We ran ωB97M-V//ωB97X-D3(BJ) on the gas-phase dissociation Rh(OMe)2 → Rh(OMe) + OCH3 (remark: not checked against measurements; unsure, as CCSD(T) disagrees) and found that its bond dissociation energy at 0 K is 2.90 eV.
When an inhibitor layer of 3-hexyne (bound by hexyne → C6H9* + ½ H2) on Cu (111), bare (1.48 nm² cell) is calculated with optB88-vdW//r2SCAN+rVV10 (remark: r2SCAN+rVV10 missed its lab check on layers' densities and losses), the saturation density of molecules, until sites are exhausted or further molecules bind over 0.7 eV more weakly than the first is 3.4 molecules per nm².
We ran scalar-relativistic r2SCAN on an isolated pair of neutral Ni atoms (lowest electronic state found, the interaction energy over the bare nuclei's repulsion) (remark: not checked against measurements) and found that its screening function φ(2 Å) is -0.000363.
When TiBr4 adsorbed on bare NiSi(010), in the setting Pnma, whose b is the shortest axis (coverage 0.89 per nm², intact) is calculated with r2SCAN+rVV10 (remark: the thin slab distorts; the surface is metastable, as it has a lower form; at best metastable, as a reacted form is lower in r2SCAN+rVV10), the surface deformation energy is 0.25 eV, the adsorbate distortion energy is 2.75 eV, the interaction energy between the distorted adsorbate and distorted surface is -5.45 eV, the nonlocal dispersion contribution to the adsorption energy is -0.68 eV, the ΔZPVE upon adsorption is 0.00 eV and the highest harmonic ν̃ of the adsorbate is 355 cm^-1.
We ran r2SCAN with half a core hole on an O atom (of a hydroxyl; neighbours Zn at 2.11 Å (which has 4 O), In at 2.26 Å (6 O), In at 2.28 Å (5 O); H at 0.977 Å; 0.98 Å from the defect) at interstitial H (charge +1; as a hydroxyl; nearest metals In at 2.6 Å, In at 2.7 Å, Zn at 2.9 Å, In at 2.9 Å and In at 3.1 Å) in amorphous In-Ga-Zn-O (In:Ga:Zn = 3:1:1) (remark: such values missed their lab check; a learned potential made the glass) and found that its change in oxygen K-edge X-ray absorption onset energy from that of the same atom without the defect is 2.49 eV and its centre-of-gravity shift of the O K-edge absorption spectrum with respect to the same atom in the defect-free cell is 1.49 eV.
When an ordered monolayer of the phosphonic acid C8H19O3P (R-PO(OH)2 → RPO3* + H2, R = octyl) on bare W(110) (3.54 molecules per nm², 1 per cell) is calculated with r2SCAN+rVV10 on rev-vdW-DF2 geometries (remark: this kind of calculation missed its lab check; such changes were mostly too negative), the work function shift ΔΦ on coating is -1.69 eV.
We ran PBE0-D3(BJ) on gaseous ZrCp(OMe)3 and found that its shortest Zr-C distance, centre to ligand is 2.534 Å, its largest Zr-C separation between central Zr and a ligand C is 2.542 Å, its interatomic distance between the central zirconium atom and the oxygen atom of the ligand is 1.933 Å, its partial charge on the central Zr from IAO population analysis is 1.53 e and its q(Zr) of the central atom from Bader analysis is 2.51 e.
We ran r²SCAN on C substituting for O complexed with F substituting for O in hafnium zirconate (HfZrO₄) in No. 7 (polar orthorhombic phase, Hf and Zr in alternate (001) planes, charge -1, on the O site with 2 Hf at 2.12 to 2.24 Å and 2 Zr at 2.15 to 2.26 Å and the O site with 2 Zr at 2.03 to 2.16 Å and 1 Hf at 2.13 Å) (remark: such values missed their lab check) and found that its O 1s XPS binding energy shift from the pristine host (initial-state approximation, one atom 2.5 Å away from the defect center) is -0.24 eV, its initial-state O 1s BE shift vs. pristine bulk (one atom at 2.7 Å from the defect center, lower-valued of 2 distinct environments there) is -0.26 eV, its initial-state O 1s core-level shift (CLS, binding-energy scale) from pristine bulk for one atom in the shell 2.7 Å from the defect center, higher in value of the shell's 2 site classes is -0.17 eV, its O 1s XPS binding energy shift from the pristine host (initial-state approximation, one atom 2.9 Å away from the defect center) is -0.23 eV, its O 1s XPS binding energy shift from the pristine host (initial-state approximation, one atom 3.1 Å away from the defect center) is -0.16 eV and its O 1s XPS binding energy shift from the pristine host (initial-state approximation, one atom 3.2 Å away from the defect center) is -0.09 eV.
When the gas-phase dissociative ionization e⁻ + Rh(allyl)(CO) → Rh(allyl)⁺ + CO + 2 e⁻ is calculated with r2SCAN-D4//ωB97X-D3(BJ) (remark: not checked against measurements), the thermodynamic threshold (T = 0 K) is 9.27 eV.
When the reaction O-H* + MoCl5 → O-MoCl4* + HCl at a full inhibitor layer of bis(dimethylamino)dimethylsilane (bound by SiMe2(NMe2)2 + H* → SiC4H12N* + C2H7N; 2.0 per nm²) on amorphous TiO₂ surface bearing 4.1 OH groups per nm² (1.46 nm² cell, gas at 10 Pa) is calculated with transition-state theory on optB88-vdW//r2SCAN+rVV10 (remark: not checked against measurements; one patch of a glass that a learned potential made; with estimated vibrations), the decadic logarithm of the reverse reaction rate constant, k in s⁻¹, at 400 °C is 10.2 and the log10 of the fraction of impinging molecules that react at 400 °C is -1.5.
When monoclinic (P21/c) ZrO2 with Co on 6.25% of the cation sites and compensating vacancies on 3.12% of the O sites (stress-free, one quasi-random Zr30Co2O62 cell) is calculated with r2SCAN+rVV10 (remark: not checked against measurements), the bulk modulus (Voigt–Reuss–Hill average) is 182 GPa and the modulus of rigidity (Hill average) is 85 GPa.
We ran PBE0-D3(BJ) on the gas-phase reaction Sn(nPr)4 → Sn(nPr)3 + nPr and found that its BDE at 298 K is 268.5 kJ mol⁻¹ and its reaction entropy ΔS_r (298 K, 1 bar) is 231 J/(mol K).
We ran r2SCAN+rVV10 on the reaction O-SiH2I* + O3 → O-SiHI(OOOH)* (oxidant's insertion; following O-H* + SiH2I2 → O-SiH2I* + HI; the grafted Si is bonded to one O of the surface) on α-cristobalite SiO₂(101) terminated by 4.9 non-geminal single silanol groups per nm² (1.63 nm² cell) and found that its zero-point correction to E_a from the adsorbed state is -0.11 eV, its ZPE contribution to the saddle-point energy relative to the separated reactants is -0.06 eV, its change in zero-point energy on adsorption, before reaction is 0.04 eV and its difference in zero-point energy between the product and the separated reactants (product minus reactants) is 0.19 eV.
When aqueous-phase [Sn(OH)(H₂O)₅]3+ (octahedral, singlet) is calculated with ωB97M-V/SMD//B3LYP-D4 with 12 explicit outer waters, the average total IAO charge on the outer-sphere water molecules is 1.08 e.
When an O atom (bonded to 2 In and 1 Zn at 1.99 to 2.08 Å) in low-density amorphous structure of InGaZnO₄ at 4.75 grams per cubic centimetre (defect-free, quenched sample 7) is calculated with r2SCAN with semicore states (remark: such values missed their lab check; a learned potential made the glass), the C_Q(¹⁷O) is 4.83 MHz.
When the Pd + Sb system (two neutral atoms in free space) (lowest electronic state found, relative to the separate atoms) is calculated with scalar-relativistic ωB97M-V (remark: not checked against measurements), the interaction energy at a separation of 1.4 Å is 44.86 eV, the interaction energy at a separation of 1.5 Å is 28.09 eV, the interaction energy at a separation of 1.6 Å is 17.26 eV, the interaction energy at a separation of 1.8 Å is 5.657 eV, the interaction energy at a separation of 2 Å is 0.912 eV and the interaction energy at a separation of 2.2 Å is -0.856 eV.